Calculated properties

An O atom (bonded to 1 In, 1 Ga and 2 Zn; 3.42 Å from the defect) at interstitial H (charge +1; as a hydroxyl; nearest metals Zn at 2.6 Å, Zn at 2.6 Å, Zn at 2.7 Å, In at 2.9 Å and Ga at 3.1 Å) in amorphous InGaZnO4 (cooled at 270 K/ps) was studied in DFT-r2SCAN (remark: not checked against measurements; a learned potential made the glass; without the cell's charged background, about 0.2 eV higher per unit of positive charge; with the core hole its sign may differ), where its O 1s BE shift (initial state only) vs. mean O BE of the defect-free film equals 0.68 eV and its defect-induced initial-state shift in the O 1s binding energy of the same atom equals -0.17 eV.